β-Ga2O3 (C2/m), S on O's site, threefold (two octahedral Ga neighbors) O site, charge +2, S relaxed off the site, no free-carrier scattering, 1e20 defects/cm³, 300 K, relaxation-time approximation
functional: PBEsol (partly with r2SCAN force constants) + T-matrix and Boltzmann transport
remark: the same calculation in r2SCAN missed its lab check on dopants that give free carriers; the defect's scattering is probably a little low
frequency at which the cumulative κL reaches 50% of its total: 2.0 THz
MFP below which phonons contribute 50% of the lattice thermal conductivity: 78 nm

4H-silicon carbide (P6₃mc), point defect Ru_Si, 4H polytype, hexagonal (h) Si site, charge +1, 1 unpaired electron, no free-carrier scattering, 1e20 defects/cm³, 300 K, relaxation-time approximation
functional: HSE06 (partly with r2SCAN force constants) + T-matrix and Boltzmann transport
remark: the same calculation in r2SCAN missed its lab check on dopants that give free carriers; the defect's scattering is probably a little low; leaves out scattering by the defect's spin or reorientation; rough, as its electronic state depends on the k-points; the force constants are rough
frequency at which the cumulative κL reaches 50% of its total: 2.6 THz
MFP below which phonons contribute 50% of the lattice thermal conductivity: 1500 nm

aluminum nitride (AlN), point defect Mo_Al, charge -1, 4 unpaired electrons, no free-carrier scattering, 1e20 defects/cm³, 300 K, relaxation-time approximation
functional: PBEsol (partly with r2SCAN force constants) + T-matrix and Boltzmann transport
remark: the same calculation in r2SCAN missed its lab check on dopants that give free carriers; the defect's scattering is probably a little low; leaves out scattering by the defect's spin or reorientation; rough, as an atom is too loosely held to be harmonic; rough, as its distortion may be an artifact of one k-point
frequency at which the cumulative κL reaches 50% of its total: 6.4 THz
MFP below which phonons contribute 50% of the lattice thermal conductivity: 50 nm

gallium arsenide (GaAs), point defect Sn_As, charge +1, 2 unpaired electrons, no free-carrier scattering, 1e20 defects/cm³, 300 K, relaxation-time approximation
functional: r2SCAN + T-matrix and Boltzmann transport
remark: this method missed its lab check on dopants that give free carriers; the defect's scattering is probably a little low; leaves out scattering by the defect's spin or reorientation; rough, as its electronic state depends on the k-points; sensitive to a small gap between the defect's levels
frequency at which the cumulative κL reaches 50% of its total: 1.4 THz
MFP below which phonons contribute 50% of the lattice thermal conductivity: 190 nm

indium phosphide (InP), point defect Cᵢ, charge +2, no free-carrier scattering, 1e20 defects/cm³, 300 K, relaxation-time approximation
functional: r2SCAN + T-matrix and Boltzmann transport
remark: this method missed its lab check on dopants that give free carriers; the defect's scattering is probably a little low
frequency at which the cumulative κL reaches 50% of its total: 0.75 THz
MFP below which phonons contribute 50% of the lattice thermal conductivity: 410 nm

zinc oxide (ZnO), point defect C_O, charge +4, C relaxed off the site, like an interstitial beside a vacancy, no free-carrier scattering, 1e20 defects/cm³, 300 K, relaxation-time approximation
functional: HSE06 (partly with r2SCAN force constants) + T-matrix and Boltzmann transport
remark: the same calculation in r2SCAN missed its lab check on dopants that give free carriers; the defect's scattering is probably a little low; from a small supercell, whose images affect the defect strongly; rough, as an atom is too loosely held to be harmonic; the force constants are rough
frequency at which the cumulative κL reaches 50% of its total: 2.5 THz
MFP below which phonons contribute 50% of the lattice thermal conductivity: 23 nm

wurtzite InN (P63mc), interstitial O, charge +1, 1 unpaired electron, no free-carrier scattering, 1e20 defects/cm³, 300 K, relaxation-time approximation
functional: r2SCAN + T-matrix and Boltzmann transport
remark: this method missed its lab check on dopants that give free carriers; the defect's scattering is probably a little low; leaves out scattering by the defect's spin or reorientation; rough, as an atom is too loosely held to be harmonic
frequency at which the cumulative κL reaches 50% of its total: 1.7 THz
MFP below which phonons contribute 50% of the lattice thermal conductivity: 200 nm

c-boron nitride, point defect Alᵢ, charge +1, no free-carrier scattering, 1e20 defects/cm³, 300 K, relaxation-time approximation
functional: PBEsol (partly with r2SCAN force constants) + T-matrix and Boltzmann transport
remark: the same calculation in r2SCAN missed its lab check on dopants that give free carriers; the defect's scattering is probably a little low; from a small supercell, whose images affect the defect strongly
frequency at which the cumulative κL reaches 50% of its total: 9.8 THz
MFP below which phonons contribute 50% of the lattice thermal conductivity: 68 nm

zinc telluride (ZnTe), point defect Sb_Zn, charge +1, no free-carrier scattering, 1e20 defects/cm³, 300 K, relaxation-time approximation
functional: HSE06 (partly with r2SCAN force constants) + T-matrix and Boltzmann transport
remark: the same calculation in r2SCAN missed its lab check on dopants that give free carriers; the defect's scattering is probably a little low; from a small supercell, whose images affect the defect strongly
frequency at which the cumulative κL reaches 50% of its total: 1.6 THz
MFP below which phonons contribute 50% of the lattice thermal conductivity: 63 nm